Computed values

formula, space group, system, theory, remark, result
WO3, P21/c, "Cd on W's site, with the pure elements as reservoirs", hybrid DFT (HSE06), a hybrid suits this metal reservoir poorly; not checked against measurements, "midgap formation energy 10.04 eV; most stable charge state with the Fermi level at midgap 0.00 e; E_f(q = +4, E_F = E_VBM) 5.67 eV; E_f(q = +3, E_F = E_VBM) 6.35 eV; E_f(q = +2, E_F = E_VBM) 7.24 eV; E_f(q = +1, E_F = E_VBM) 8.59 eV"
InP, -, "P on the In site paired with P on the In site (P(In)–P(In)), charge +2, atom: In with 4 P at 2.53 to 2.65 Å, 4.1 Å from the defect", DFT (r2SCAN), -, QTAIM atomic charge of In in the ground state 0.83 e; defect-induced change in the Bader charge on indium 0.01 e
GaN, -, "Si incorporated on the Ga sublattice paired with a missing Ga atom (Si(Ga)–v(Ga)), charge -1, C1 symmetry, local vibrational mode: the 6th highest of 6 found about its light atoms, in a phonon gap", DFT (r2SCAN), "its lab check passed, but had no case like this; the defect has a further local mode, which wasn't calculated", vibrational frequency in the harmonic approximation 404 cm-1; harmonic LVM frequency ω with ³⁰Si instead of ²⁸Si as the defect Si atom 398 cm-1
the reaction cyclo[CH(O)CHCHCHCH]* → (Cp)* + O* on Pt(111), -, -, harmonic transition-state theory on RPBE//rev-vdW-DF2, -, "log₁₀ of the forward rate constant k_f (s⁻¹) at 200 °C 0.5; log₁₀ of the forward rate constant k_f (s⁻¹) at 300 °C 2.8; log₁₀ of the forward rate constant k_f (s⁻¹) at 400 °C 4.4; log10 of the reverse rate coefficient in s⁻¹ per surface site at 300 °C, for unit coverages of the reacting species 1.8"
C, Fd-3m, "Sn on C's site next to a vacancy of C, charge -1, spin 1/2, about C2h symmetry, nucleus: C with 4 C at 1.52 to 1.55 Å, 2.41 Å from the atom with the most spin, mean of 4 alike", DD-PBE0 on HSE06 geometries, -, carbon-13 contact hyperfine coupling 6.80 MHz; dipolar ¹³C hyperfine coupling constant T (A∥ = a_iso + 2T) 1.63 MHz; Voronoi spin population of the atom 0.011 electrons
"silanol-terminated SiO2 (α-cristobalite, (101) face) with 4.9 single ≡Si–OH sites per nm²", -, "C atom (in C6H18ClSb2Si2; bonded to 3 H and Si; one of 6 alike) of the adsorbed product of the step O-SbCl2* + Sb(SiMe3)3 → O-SbCl(Sb(SiMe3)2)* + SiMe3Cl (earlier: SbCl3 binds at O-H and loses Cl as HCl), coverage 0.61 per nm²", r2SCAN on r2SCAN+rVV10 geometries, the product may have lower forms, Q_Bader of C (ground state) -0.72 e; CLS_max − CLS_min for C 1s over like atoms (initial state) 0.55 eV
amorphous Al2O3 on amorphous InGaZnO4, -, O atom (bonded to 2 Ga at 1.78 to 1.95 Å and 1 Al at 1.94 Å; 3.9 Å from the defect's centre; 0.8 Å into the amorphous InGaZnO4 from the interface) at an O vacancy with added 2 H (charge +2; 1.7 Å into the amorphous InGaZnO4 from the interface) in a stack, PBEsol ΔSCF on HSE06 geometries, atoms' shifts narrowly missed their lab check; one small model of the interface, "O 1s CLS vs. the same atom with the defect absent 0.87 eV; initial-state contribution to the O 1s core-level shift relative to the same atom without the defect 0.94 eV; O 1s chemical shift due to final-state effects, relative to the same atom in the defect-free system -0.07 eV"
ordered Hf0.5Zr0.5O2, Pc, "Sb incorporated on the Hf sublattice (Sb(Hf)), polar orthorhombic phase, Hf and Zr in alternate (001) planes, charge 0, spin 1/2, about C1 symmetry, nucleus: O with 2 Zr at 2.16 to 2.27 Å, 1 Sb at 2.17 Å and 1 Hf at 2.25 Å, 2.17 Å from the atom with the most spin", hybrid DFT (HSE06), this charge is never the stable one, smallest-magnitude principal value of the ¹⁷O hyperfine tensor -60.8 MHz; ¹⁷O principal hyperfine coupling constant (middle by magnitude) -61.1 MHz; principal component of A(¹⁷O) with the largest absolute value -117 MHz; core spin-polarisation contribution to A_iso(¹⁷O) 14.9 MHz
monoclinic Ga2O3, -, "Se incorporated on the O sublattice (Se(O)), charge +1, spin 1/2, on the O site with 3 Ga at a mean 1.91 Å, about C1 symmetry, nucleus: Se with 3 Ga at 2.32 to 2.51 Å and 1 O at 2.56 Å, part of the defect and with the most spin", hybrid DFT (HSE06), this charge is never the stable one; the isotropic part lacks core polarization; in a test radical the isotropic part was over 25% off the all-electron value, selenium-77 hyperfine interaction tensor eigenvalue closest to zero -21.4 MHz; principal ⁷⁷Se hyperfine coupling constant (second largest in magnitude) -30.5 MHz; selenium-77 hyperfine interaction tensor eigenvalue with the largest absolute value 922 MHz
amorphous InGaZnO_x (In/Ga/Zn molar ratio 1/1/2), -, "In atom (bonded to 5 O; 2.74 Å from the defect) at an O vacancy (charge 0; the missing O was bonded to 1 In and 2 Zn; nearest metals Zn at 1.9 Å, Zn at 2.0 Å, Ga at 2.7 Å, In at 2.7 Å and Zn at 3.5 Å)", DFT (r2SCAN), not checked against measurements; a learned potential made the glass; with the core hole its sign may differ, "initial-state In 1s core-level binding energy shift relative to the In average in the defect-free film 0.12 eV; In 1s binding energy shift without final-state effects, relative to the same atom in the absence of the defect 0.02 eV"
Zn diffusion in bulk Ru, -, -, DFT (PBEsol), the same calculation in r2SCAN missed its lab check, activation energy for migration of the Zn–vacancy pair on Ru sites 2.23 eV
amorphous Ni50Zr50 with one Ni atom replaced by V, -, mean over sites, PBEsol on r2SCAN geometries, the same calculation in r2SCAN missed its lab check; a learned potential made the glass; only 1 site gave a value; sites were chosen for an easy hop of the host's atom, "Q − Q_self for the vacancy hop, with Ni as the self-diffusing atom (barrier difference less binding) 0.11 eV"
"tetragonal P42/nmc ZrO2 with Ge and Ce substituting 3.12% and 3.12% of the cations, respectively", -, "stress-free, one quasi-random Zr30GeCeO64 cell", r2SCAN+rVV10, -, mean Bader charge on Ge atoms 2.48 e; mean Bader charge on Zr atoms 2.70 e; mean Bader charge on Ce atoms 2.42 e; mean Bader charge on O atoms -1.34 e
alpha-Al2O3, R-3c, "Tc incorporated on the Al sublattice (Tc(Al)), charge 0, spin 1, about C1 symmetry, nucleus: Al with 6 O at 1.85 to 1.99 Å, 3.53 Å from the atom with the most spin", PBEsol on HSE06 geometries, -, ²⁷Al C_Q -3.65 MHz; Voronoi spin population of the atom 0.005 electrons
H/Si(100)-(2×1) at 1 ML coverage (one H on each dimerized Si), -, "gain peak (mostly the antisymmetric C-H stretch of CH2 bonded to C and Si) in the infrared difference spectrum (after less before, reacting groups only, field normal to the surface, 20 cm-1 line width) of the step Si-H* + Si(nPr)Cl3 → Si-Si(nPr)Cl2* + HCl, 1.2 nm² cell", r2SCAN+rVV10, not checked against measurements; the product may have lower forms, "per-cell gain in infrared absorption intensity, given as that of one equally tall line 1.9 km/mol"
the gas-phase dissociation LaCl3(thf)⁻ → LaCl3⁻ + THF, -, thf: tetrahydrofuran, ωB97M-V//ωB97X-D3(BJ), not checked against measurements, dissociation energy at 0 K 0.49 eV
non-crystalline In-Zn oxide of metal composition In:Zn = 1:2, -, "O atom (bonded to 2 In and 2 Zn; 3.19 Å from the defect) at interstitial H (charge -1; as H on metal; nearest metals In at 1.9 Å, In at 2.0 Å, Zn at 2.8 Å, In at 2.9 Å and Zn at 3.1 Å)", DFT (r2SCAN), such values missed their lab check; a learned potential made the glass; usually not the lowest form at this charge, ¹⁷O QCC (C_Q) 4.91 MHz; quadrupolar asymmetry parameter η_Q 0.12
OH⁻-driven cleavage of the Si-O linkage of SiH3-OH in water, -, "3 further explicit waters, etchant at 1 mol/L, associative path", ωB97M-V/C-PCM//B3LYP-D4, this method missed its lab check; the change with temperature is unreliable, log10 of the Eyring rate constant per bond (s⁻¹) at 80 °C and 1 M etchant 5.1
Si2N2O, Cmc21, "Bi on Si's site, net spin 1 μB at charge -2 and 0 μB at charge -3, in a metastable form at charge -2", DD-r2SCAN, "it has rearranged away from the named sites; one charge is never the lowest (negative U); the same atoms are lower as another defect; one vibration describes it poorly; such barriers missed their lab check, and real ones can be far lower", "height of the crossing point above the initial-state minimum in the configuration coordinate diagram, electron capture at q = -2 0.02 eV; ΔE_b for e⁻ capture (Marcus), initial charge state -2 0.00 eV"
zinc-blende CdTe, F-43m, "In on Cd's site next to interstitial H, charge 0, C3v symmetry, atom: the defect's H, with 1 In as neighbours", DFT (r2SCAN), -, "maximum eigenvalue of the atom's 3×3 on-site Hessian block (all other atoms frozen) 9.47 eV/Å²; on-site IFC (intermediate axis, other atoms fixed) 1.16 eV/Å²; lowest eigenvalue of the single-atom Hessian (all other atoms frozen) 1.15 eV/Å²; ΔZPE (H − D, harmonic approximation) 49 meV"
tetragonal (P42/nmc) HfO2 with Sc on 6.25% of the cation sites and P on 6.25% of the cation sites, -, "stress-free, one quasi-random Hf28Sc2P2O64 cell", HSE06 on r2SCAN+rVV10 geometries, "not checked against measurements; the tetragonal cell is distorted, and is tetragonal only on average", calculated band gap (counting any defect levels) 6.14 eV
third transition state in the aqueous cleavage of the Si-O bond of Si(OH)F2-OH by HF2⁻ with NH4⁺, -, "3 further explicit waters, etchant at 1 mol/L, its parts already together, associative path; at this point: Si-O breaks", ωB97M-V/SMD//B3LYP-D4, -, Si-O WBO (bond to leaving group) 0.09; intrinsic atomic orbital (IAO) charge on the Si center 2.09 e; leaving O atom charge (IAO) -0.82 e
extra Tl atom in porous organosilicate glass (SiCOH) with two methyl groups to three Si, -, mean over cells' lowest sites, DFT (r2SCAN), not checked against measurements; the glass is a bond-switching model; inside a band, charge-state transition level (2+/+) referenced to the VBM -0.97 eV
non-crystalline In-Ga oxide of metal composition In:Ga = 1:5, -, "O atom (neighbours Ga at 1.80 Å (which has 4 O), Ga at 1.91 Å (6 O), Ga at 1.94 Å (6 O)), defect-free, quenched sample 2, 1 eV broadening, energy scale calibrated to ZnO's measured peak", LAK with a full core hole on r2SCAN geometries, such values missed their lab check; a learned potential made the glass, "X-ray absorption onset E_onset at the O K edge (0.25 Mb criterion) 532.73 eV; spectral centroid E_c of the oxygen K-edge absorption in the range 528 to 548 eV 539.09 eV; position of the 1st of 2 absorption peaks at the O K edge 534.6 eV; E_peak (O K-edge XAS, 2nd of 2 peaks) 540.2 eV"